DFT results

Formula	Space group	System	Theory	Remark	Result
pristine Si(001)(2×1)	-	band of the antisymmetric Sn-H stretch of SnH3 bonded to Ge (one mode per cell) at the reacting site after the step SnH4(g) → SnH3* + H* (at neighbouring atoms of two dimers in one row (bare Ge and bare Ge)), 2.4 nm² supercell	PBEsol	not checked against measurements; the product may have lower forms; rough, from few k-points	total in-plane IR intensity per cell (both components added) 200 km/mol
clean TiN(100) slab	-	Si atom (bonded to C and 3 Cl, and to N of the surface) of intact adsorbed SiMeCl3, coverage 0.86 × 10¹⁴ cm⁻²	r²SCAN ΔSCF on r²SCAN+rVV10 geometries	its lab check passed, but had no case like this; at best metastable, as a reacted form is lower	Si 2p3/2 binding energy (referenced to the Fermi level, calibrated to one measured line) 102.44 eV
bare Ta(110)	-	ordered monolayer of the phosphonic acid C18H39O3P (R-PO(OH)2 → RPO3* + H2, R = octadecyl), 4.35 molecules per nm², 1 per cell	optB88-vdW on rev-vdW-DF2 geometries	this kind of calculation missed its lab check; such changes were mostly too negative; noisy by about 0.05 eV	work-function modification Δϕ due to the coating -2.08 eV
alpha-quartz SiO2	P3221	Hf substitutional on Si paired with a Sn substitutional on Si, charge -1, spin 1/2, about C1 symmetry, nucleus: O with 1 Si at 1.59 Å and 1 Sn at 2.06 Å, 2.06 Å from the atom with the most spin	PBEsol on HSE06 geometries	a lower, rearranged state exists	¹⁷O Fermi contact term -87.6 MHz; axial component of the ¹⁷O hyperfine tensor, (A∥ − A_iso)/2 -27.6 MHz; ¹⁷O quadrupole coupling constant 3.92 MHz; integrated spin magnetization in the atom's Voronoi volume 0.175 electrons
VN	P-6m2	interstitial Fe diffusion	RPBE on r²SCAN geometries	not checked against measurements	activation energy for migration in three dimensions 2.04 eV; formation energy of the highest transition state for Fe migration, referenced to bulk Fe 9.30 eV
the reaction Ru(CH3NC(CH3)NCH2)* → Ru* + CH3NC(CH3)NCH2* on Al/Ru-terminated RuAl(110)	-	-	RPBE//rev-vdW-DF2	the saddle has no imaginary mode on a rigid slab	activation barrier relative to the adsorbed reactant 1.08 eV
dissociation of adsorbed Si2H6 into 2 adsorbed SiH3 on Ru(0001) at an acac precoverage of 1.9 nm⁻²	-	1.59 nm² cell, acac: acetylacetonate	r²SCAN+rVV10//rev-vdW-DF2	the same calculation in rev-vdW-DF2 missed its lab check on clean surfaces' barriers; a bond is so stretched that an adsorbate may be little more than its pieces; the barrier may be too high, as the path starts above the reactants' lowest state; an earlier saddle may be higher	reverse reaction barrier with respect to separately adsorbed products 1.20 eV
hydroxylated (001)-oriented monoclinic HfO2 surface with 7.6 × 10¹⁴ bridging OH/cm²	-	band of the Hf-O stretch of OH bonded to three Hf (mixed with the symmetric Hf-O stretch of OH bonded to two Hf; the higher in wavenumber of 2 such; one mode per cell) at the reacting site before the step O-H* + O-HfCl3* → (O)2HfCl2* + HCl (earlier: HfCl4 binds at O-H and loses Cl as HCl; one surface proton had also moved), 1.1 nm² supercell	r²SCAN+rVV10	less sure, as it couples to atoms that were held	participation of the named motion in the band 29 %
an O vacancy near the interface of SiO2 on Si0.75Ge0.25(001) strained to Si	-	2.0 Å into the amorphous SiO2 from interface 1, total charge 0, reaction: Si-Si + NH3 → Si-NH2 + H-Si	r2SCAN	one path at one site in one model; an end point may not be fully relaxed; may include a change elsewhere in the stack; not checked against measurements	energy of the reaction-path starting point relative to the neutral site and NH3 at infinite separation -0.04 eV
amorphous mixed oxide of indium, gallium and zinc in the atomic proportions 1:4:1	-	O atom (neighbours Ga at 1.83 Å (which has 4 O), Zn at 1.95 Å (4 O), Ga at 1.96 Å (3 O); 2.96 Å from the defect) at an O vacancy with one H 2.0 Å away (charge -1; as H on metal; the missing O was bonded to 1 In and 2 Ga; the metals nearest to the vacant site are Ga at 1.5 Å, In at 1.6 Å, Ga at 2.3 Å, Ga at 3.3 Å and Zn at 3.6 Å)	r²SCAN ΔSCF	not checked against measurements; a learned potential made the glass; metals trap two of the electrons, and in HSE06 such forms are almost never as stable as charge +1; without the cell's charged background, about 0.2 eV higher per unit of positive charge	O 1s core-level binding energy shift relative to the O average in the defect-free film 0.26 eV
Ti_Al substitutional defect at the coincidence-site interface of NiAl(110) and cubic (3C) SiC(111) with Si termination	-	1 solute per 1.16 nm², 10:14 surface unit cell match, twist angle 10.9°, SiC strain 1.4% and -0.6%	r2SCAN	not checked against measurements; an idealized interface, with no sites tried inside the SiC	bulk-to-free-surface segregation energy of a substitutional solute, bulk NiAl to NiAl fracture surface (negative ⇒ segregation favoured) -0.24 eV
unsupported orthorhombic GeO2(110) film (α-PbO2 type, Pbcn, 8 cation layers)	-	indexing cell: 4.3 × 5.3 × 4.8 Å, adsorbates: none	PBEsol on r²SCAN+rVV10 geometries	not checked against measurements	surface energy per unit area (mean of both faces) 1.30 J/m²; energy relative to bulk rutile (P42/mnm) 263.4 meV per cation; total energy of the uncleaved crystal relative to that of bulk rutile (space group P42/mnm) 98.0 meV per cation; magnitude of the vacuum-level offset between the two faces 0.00 eV
SiGe:V (F-43m, N_V = 7.3×10²⁰ cm⁻³, 3.12% of Ge sites)	-	atomically ordered alloy, neutral dopants on a regular lattice, r2SCAN cell of the dopant-free crystal, SOC off	r2SCAN	not checked against measurements	total moment μ_tot per dopant 2.48 μB; site-projected magnetic moment of V 1.98 μB; magnetic moment on the atoms neighboring V -0.10 μB
amorphous Si3N4 with 4.3 NH2 and 4.3 NH per nm²	-	etch step (*N)2(*NH)Si(OH) + H2O(g) → (*N)(*NH)Si(OH)2 + *NH (H2O breaking the Si-N back bond (to *N), with a neighbouring group of the surface as the proton's relay), at the Si that starts bonded to O at 1.64, N at 1.71, N at 1.79 and N at 1.86 Å, whose 1.86 Å bond breaks, 1.16 nm² cell	HSE06-D3(BJ)//r²SCAN+rVV10	not checked against measurements; one patch of a glass that a learned potential made; one site of one small amorphous model; the surface is metastable, as it has a lower form	E_ads of the reactant (negative if bound) -0.68 eV
molybdenum volume diffusion in crystalline fcc rhodium	-	-	RPBE	the same calculation in r2SCAN missed its lab check	Q (formation + migration) 3.68 eV
ScF3(100) at its fivefold site	-	reaction Sc(dmae)* + 2 F* → Sc vacancy + ScF2(dmae)(g) (dmae = 2-dimethylaminoethoxide) at a top Sc atom (originally bonded to 5 F), 1.62 nm² cell	RPBE//r²SCAN+rVV10	not checked against measurements; includes a rearrangement of the surface; the vacancy's form may be peculiar to r2SCAN+rVV10	E_des(etch product) 4.06 eV